DFT results

r2SCAN meta-GGA gives Co3Al3Si4 (Im-3m) a Co 3d contribution to N(EF) in states per eV per Co atom of 0.29, an Al 3p contribution to N(EF) in states per eV per Al atom of 0.19 and a Si 3p contribution to N(EF) in states per eV per Si atom of 0.17.
r2SCAN meta-GGA gives Sc6Pt5Ge (P2/m) a Sc 3d contribution to N(EF) in states per eV per Sc atom of 0.49, a Pt 5d contribution to N(EF) in states per eV per Pt atom of 0.23, a Ge 4s contribution to N(EF) in states per eV per Ge atom of 0.047 and a Ge 4p contribution to N(EF) in states per eV per Ge atom of 0.31.
r2SCAN meta-GGA predicts that CaZr3Rh4 (R-3m) has a Ca 3d contribution to N(EF) in states per eV per Ca atom of 0.25, a Zr 4d contribution to N(EF) in states per eV per Zr atom of 0.60 and a Rh 4d contribution to N(EF) in states per eV per Rh atom of 0.51.
r2SCAN meta-GGA predicts that La2Rh3Au4 (Fmmm) has a La 5d contribution to N(EF) in states per eV per La atom of 0.39, a La 4f contribution to N(EF) in states per eV per La atom of 0.054, a Rh 4d contribution to N(EF) in states per eV per Rh atom of 1.04 and an Au 5d contribution to N(EF) in states per eV per Au atom of 0.084.
r2SCAN meta-GGA gives V5Ru4Ir (P4/mmm) a V 3d contribution to N(EF) in states per eV per V atom of 1.15, a Ru 4d contribution to N(EF) in states per eV per Ru atom of 0.51 and an Ir 5d contribution to N(EF) in states per eV per Ir atom of 0.51.
r2SCAN meta-GGA gives ZrGeTe (P4/nmm) a Zr 4d contribution to N(EF) in states per eV per Zr atom of 0.39, a Ge 4s contribution to N(EF) in states per eV per Ge atom of 0.021, a Ge 4p contribution to N(EF) in states per eV per Ge atom of 0.13, a Te 5s contribution to N(EF) in states per eV per Te atom of 0.006 and a Te 5p contribution to N(EF) in states per eV per Te atom of 0.088.
r2SCAN meta-GGA predicts that Hf2Co2Cu (Immm) has a Hf 5d contribution to N(EF) in states per eV per Hf atom of 0.85, a Co 3d contribution to N(EF) in states per eV per Co atom of 0.41 and a Cu 3d contribution to N(EF) in states per eV per Cu atom of 0.13.
r2SCAN meta-GGA gives Ca2AgSi2 (C2/m) a Ca 3d contribution to N(EF) in states per eV per Ca atom of 0.24, an Ag 4d contribution to N(EF) in states per eV per Ag atom of 0.066 and a Si 3p contribution to N(EF) in states per eV per Si atom of 0.42.
r2SCAN meta-GGA gives Ba6Zn2In (Immm) a Ba 5d contribution to N(EF) in states per eV per Ba atom of 0.63, a Zn 3d contribution to N(EF) in states per eV per Zn atom of 0.004, an In 5s contribution to N(EF) in states per eV per In atom of 0.028 and an In 5p contribution to N(EF) in states per eV per In atom of 0.88.
r2SCAN meta-GGA gives Ca2MnPd7P3 (I-4m2) a Ca 3d contribution to N(EF) in states per eV per Ca atom of 0.16, a Mn 3d contribution to N(EF) in states per eV per Mn atom of 0.11, a Pd 4d contribution to N(EF) in states per eV per Pd atom of 0.28 and a P 3p contribution to N(EF) in states per eV per P atom of 0.44.
r2SCAN meta-GGA predicts that ZrAgZn10 (Pmmm) has a Zr 4d contribution to N(EF) in states per eV per Zr atom of 1.13, an Ag 4d contribution to N(EF) in states per eV per Ag atom of 0.022 and a Zn 3d contribution to N(EF) in states per eV per Zn atom of 0.006.
r2SCAN meta-GGA gives BaPt2Al3 (Cmcm) a Ba 5d contribution to N(EF) in states per eV per Ba atom of 0.48, a Pt 5d contribution to N(EF) in states per eV per Pt atom of 0.21 and an Al 3p contribution to N(EF) in states per eV per Al atom of 0.31.
r2SCAN+rVV10 predicts that CaLa2ZrAs4 (P2/m) has a Ca 3d contribution to N(EF) in states per eV per Ca atom of 0.036, a La 5d contribution to N(EF) in states per eV per La atom of 0.11, a La 4f contribution to N(EF) in states per eV per La atom of 0.033, a Zr 4d contribution to N(EF) in states per eV per Zr atom of 0.18, an As 4s contribution to N(EF) in states per eV per As atom of 0.001 and an As 4p contribution to N(EF) in states per eV per As atom of 0.11.
r2SCAN meta-GGA gives Ni4RuPt3 (C2/m) a Ni 3d contribution to N(EF) in states per eV per Ni atom of 1.49, a Ru 4d contribution to N(EF) in states per eV per Ru atom of 0.84 and a Pt 5d contribution to N(EF) in states per eV per Pt atom of 0.64.
r2SCAN meta-GGA gives Y3RuAu2 (P4/mmm) an Y 4d contribution to N(EF) in states per eV per Y atom of 0.57, a Ru 4d contribution to N(EF) in states per eV per Ru atom of 0.38 and an Au 5d contribution to N(EF) in states per eV per Au atom of 0.087.
r2SCAN+rVV10 predicts that NaZr2AsTe2 (R-3m) has a Zr 4d contribution to N(EF) in states per eV per Zr atom of 0.65, an As 4s contribution to N(EF) in states per eV per As atom of 0.001, an As 4p contribution to N(EF) in states per eV per As atom of 0.083, a Te 5s contribution to N(EF) in states per eV per Te atom of 0.003 and a Te 5p contribution to N(EF) in states per eV per Te atom of 0.17.
r2SCAN meta-GGA predicts that Sr3Rh4As4 (I-43m) has a Sr 4d contribution to N(EF) in states per eV per Sr atom of 0.41, a Rh 4d contribution to N(EF) in states per eV per Rh atom of 1.23, an As 4s contribution to N(EF) in states per eV per As atom of 0.036 and an As 4p contribution to N(EF) in states per eV per As atom of 0.63.
r2SCAN meta-GGA predicts that FeIrAs4 (P2/m) has a Fe 3d contribution to N(EF) in states per eV per Fe atom of 0.22, an Ir 5d contribution to N(EF) in states per eV per Ir atom of 0.20, an As 4s contribution to N(EF) in states per eV per As atom of 0.009 and an As 4p contribution to N(EF) in states per eV per As atom of 0.10.
r2SCAN meta-GGA gives Nb2Zn3Al (R-3m) a Nb 4d contribution to N(EF) in states per eV per Nb atom of 1.06, a Zn 3d contribution to N(EF) in states per eV per Zn atom of 0.025 and an Al 3p contribution to N(EF) in states per eV per Al atom of 0.35.
r2SCAN meta-GGA gives Ag7ZnAl4 (C2/m) an Ag 4d contribution to N(EF) in states per eV per Ag atom of 0.040, a Zn 3d contribution to N(EF) in states per eV per Zn atom of 0.005 and an Al 3p contribution to N(EF) in states per eV per Al atom of 0.33.
r2SCAN meta-GGA gives ZrRhGa (P-62m) a Zr 4d contribution to N(EF) in states per eV per Zr atom of 0.69, a Rh 4d contribution to N(EF) in states per eV per Rh atom of 0.45, a Ga 4s contribution to N(EF) in states per eV per Ga atom of 0.020 and a Ga 4p contribution to N(EF) in states per eV per Ga atom of 0.49.
r2SCAN meta-GGA gives SrRhSi3 (I4mm) a Sr 4d contribution to N(EF) in states per eV per Sr atom of 0.24, a Rh 4d contribution to N(EF) in states per eV per Rh atom of 0.35 and a Si 3p contribution to N(EF) in states per eV per Si atom of 0.27.
r2SCAN meta-GGA predicts that beta-LiSn has a Sn 5s contribution to N(EF) in states per eV per Sn atom of 0.060 and a Sn 5p contribution to N(EF) in states per eV per Sn atom of 0.38.
r2SCAN meta-GGA gives Cu3Ga (Imm2) a Cu 3d contribution to N(EF) in states per eV per Cu atom of 0.094, a Ga 4s contribution to N(EF) in states per eV per Ga atom of 0.076 and a Ga 4p contribution to N(EF) in states per eV per Ga atom of 0.36.
r2SCAN meta-GGA gives IrPdPt6 (P4/mmm) an Ir 5d contribution to N(EF) in states per eV per Ir atom of 2.03, a Pd 4d contribution to N(EF) in states per eV per Pd atom of 0.99 and a Pt 5d contribution to N(EF) in states per eV per Pt atom of 1.32.
r2SCAN meta-GGA gives Hf2TiNi2Pt2As4 (Pm) a Hf 5d contribution to N(EF) in states per eV per Hf atom of 0.28, a Ti 3d contribution to N(EF) in states per eV per Ti atom of 0.64, a Ni 3d contribution to N(EF) in states per eV per Ni atom of 0.34, a Pt 5d contribution to N(EF) in states per eV per Pt atom of 0.12, an As 4s contribution to N(EF) in states per eV per As atom of 0.011 and an As 4p contribution to N(EF) in states per eV per As atom of 0.11.
r2SCAN meta-GGA gives CoBe2 (Cmcm) a Co 3d contribution to N(EF) in states per eV per Co atom of 0.60.
r2SCAN meta-GGA predicts that CaGa4 (I4/mmm) has a Ca 3d contribution to N(EF) in states per eV per Ca atom of 0.11, a Ga 4s contribution to N(EF) in states per eV per Ga atom of 0.031 and a Ga 4p contribution to N(EF) in states per eV per Ga atom of 0.12.
r2SCAN meta-GGA gives MgAu2ZnGa (P3m1) an Au 5d contribution to N(EF) in states per eV per Au atom of 0.050, a Zn 3d contribution to N(EF) in states per eV per Zn atom of 0.005, a Ga 4s contribution to N(EF) in states per eV per Ga atom of 0.052 and a Ga 4p contribution to N(EF) in states per eV per Ga atom of 0.42.
r2SCAN meta-GGA gives YFeCuGe2 (I-4m2) an Y 4d contribution to N(EF) in states per eV per Y atom of 0.61, a Fe 3d contribution to N(EF) in states per eV per Fe atom of 0.99, a Cu 3d contribution to N(EF) in states per eV per Cu atom of 0.082, a Ge 4s contribution to N(EF) in states per eV per Ge atom of 0.028 and a Ge 4p contribution to N(EF) in states per eV per Ge atom of 0.16.
r2SCAN+rVV10 gives BaBi4O6Cl2 (I4/mmm) a Ba 5d contribution to N(EF) in states per eV per Ba atom of 0.013, a Bi 6s contribution to N(EF) in states per eV per Bi atom of 0.002, a Bi 6p contribution to N(EF) in states per eV per Bi atom of 0.028, an O 2p contribution to N(EF) in states per eV per O atom of 0.14 and a Cl 3p contribution to N(EF) in states per eV per Cl atom of 0.002.
r2SCAN meta-GGA predicts that Ag7Al3 (Pmm2) has an Ag 4d contribution to N(EF) in states per eV per Ag atom of 0.052 and an Al 3p contribution to N(EF) in states per eV per Al atom of 0.32.